Calculated properties

According to r2SCAN, AlV in Cmmm has a density of 4.45 g/cm³, a cohesive energy of 4.44 eV/atom and a states at Fermi level of 0.37 per eV per atom.

At the r2SCAN+rVV10 level, Mg(OH)2 in Pmn21 shows a density of 2.56 g/cm³, an energy above competing phases of 54 meV/atom and a cohesive energy of 4.29 eV/atom. In the lab, Mg(OH)2 (P-3m1) shows a cohesive energy of 2005.9 kJ/mol (enthalpy of atomisation at 298 K). In the lab, Mg(OH)2 (brucite, P-3m1) shows a density of 2.38 g/cm³ (given as specific gravity).